hafnium nitride (HfN) [Fm-3m], Bi impurity, rich limits set by the pure elements or spontaneous vacancies, ignoring other compounds | PBEsol on r2SCAN geometries (remark: the same calculation in r2SCAN missed its lab check) | equilibrium activation energy of diffusion by Hf vacancies, from its most stable site (Hf-rich) 6.41 eV | equilibrium activation energy of diffusion by N vacancies, from its most stable site (Hf-rich) 4.33 eV | equilibrium activation energy of diffusion by Hf vacancies, from its most stable site (N-rich) 4.51 eV | equilibrium activation energy of diffusion by N vacancies, from its most stable site (N-rich) 10.02 eV
hafnium carbide (HfC) [Fm-3m], Ca impurity, rich limits set by the pure elements or spontaneous vacancies, ignoring other compounds | optB86b-vdW on r2SCAN geometries (remark: the same calculation in r2SCAN missed its lab check; this route is in doubt) | equilibrium activation energy of diffusion by Hf vacancies, from its most stable site (Hf-rich) 11.89 eV | equilibrium activation energy of diffusion by Hf vacancies, from its most stable site (C-rich) 10.47 eV